r²SCAN run on In2SnF6 in Fm-3m, #225 finished: E_f = -2.3 eV atom⁻¹
HSE run on Ti2P2O9 in P21/c, +1.6% uniaxial strain along [010], other dimensions held (remark: doubtful) finished: electron effective mass m* = 5.85 mₑ
GGA-PBEsol run on Ti4Ru2NiAl9 in P4mm, #99 finished: volume = 15 A^3/atom
r2SCAN+SOC run on RbRaF6 in P-3, #147 (remark: doubtful: the cells may differ in a second way, such as a distortion that only some of them made, so their differences needn't come from the stated change) finished: density of states N(E) averaged over approximately EF ± 0.4 eV = 0.598 states/eV per atom
MACE-MPA-0 (machine-learned potential) run on In7P4As3 in R3m, #160 finished: volume = 28 A^3/atom
GLLB-SC run on C6H16O14 in P-1 finished: calculated minimum direct energy gap = 8.624 eV
r²SCAN run on LaAg5Te4 in C2/m finished: harmonic average of the effective mass of holes over crystal directions = 0.144 mₑ
PET-MAD-S 1.6 (machine-learned potential) run on V2Ir3Zn in P4/mmm, #123 (remark: without LO-TO splitting) finished: highest phonon wavenumber at q = 0 (without LO–TO splitting) = 299 1/cm
AM05 run on Fe2CoPt2Ni3 in Pmmm, #47, at 16 GPa finished: calculated energy band gap = 0.0 eV
PBEsol+DMFT run on R-phase bismuth ferrite finished: highest long-lived on-site d-electron moment in the paramagnetic (PM) phase = 4.687 μ_B, max. instantaneous d moment = 4.715 μ_B
r²SCAN run on HgCuO in P2_1/m, #11 finished: average Hg-site bond length (first coordination sphere) = 2.814 Å
r²SCAN run on Ba2CaMnO6 in Fm-3m finished: calculated energy band gap = 0.0 eV
PET-OMat-S (machine-learned potential) run on NbCu2Co in P4/mmm, #123 (remark: without LO-TO splitting) finished: highest phonon wavenumber at q = 0 (without LO–TO splitting) = 231 1/cm
TM run on CoPtNi2Si5 in Imm2, +1.5% biaxial strain in the (001) plane finished: density of states N(E) averaged over approximately EF ± 0.2 eV = 0.397 states/eV per atom
rVV10 run on C20H14N2O8 in P-1, at 8 GPa (remark: doubtful: the cell isn't fully relaxed; without LO-TO splitting) finished: highest phonon wavenumber at q = 0 (without LO–TO splitting) = 3211 1/cm
MACE-MPA-0 (machine-learned potential) run on InAlS2 in Cm, #8 finished: softest optical mode frequency at q = 0 (negative if unstable) = 35.01 1/cm